Calculations on antipolar orthorhombic (Pbca) HfO2 with Si on 6.25% of the cation sites (clamped to the polar phase's (111) plane at +1% biaxial strain, in its own lowest orientation, one quasi-random Hf30Si2O64 cell) with r2SCAN+rVV10 (remark: not checked against measurements) yield a smallest of the three pseudocubic lattice parameters of 5.015 angstrom, a length of the middle pseudocubic axis of 5.056 angstrom and a longest pseudocubic lattice constant of 5.216 angstrom.

With r2SCAN meta-GGA, we obtain for monoclinic (P21/c) Hf0.5Zr0.5O2 with Ce on 6.25% of the cation sites (clamped to the polar phase's (111) plane at 0% biaxial strain, in its own lowest orientation, one quasi-random Hf15Zr15Ce2O64 cell) (remark: not checked against measurements; the monoclinic phase is strongly distorted) a smallest of the three pseudocubic lattice parameters of 5.100 angstrom, a length of the middle pseudocubic axis of 5.216 angstrom and a longest pseudocubic lattice constant of 5.435 angstrom.

With DFT (PBEsol), we obtain for tetragonal (P42/nmc) Hf0.5Zr0.5O2 with Al on 6.25% of the cation sites and compensating vacancies on 1.56% of the O sites (clamped to the polar phase's (111) plane at +2% biaxial strain, in its own lowest orientation, one quasi-random Hf15Zr15Al2O63 cell) (remark: not checked against measurements; the tetragonal cell is distorted, and is tetragonal only on average) a smallest of the three pseudocubic lattice parameters of 5.068 angstrom, a length of the middle pseudocubic axis of 5.073 angstrom and a longest pseudocubic lattice constant of 5.204 angstrom.

Calculations on tetragonal (P42/nmc) HfO2 with Ca on 6.25% of the cation sites and compensating vacancies on 3.12% of the O sites (clamped to the polar phase's (111) plane at +2% biaxial strain, in its own lowest orientation, one quasi-random Hf30Ca2O62 cell) with r2SCAN meta-GGA (remark: not checked against measurements; the tetragonal cell is distorted, and is tetragonal only on average) yield a smallest of the three pseudocubic lattice parameters of 5.099 angstrom, a length of the middle pseudocubic axis of 5.156 angstrom and a longest pseudocubic lattice constant of 5.176 angstrom.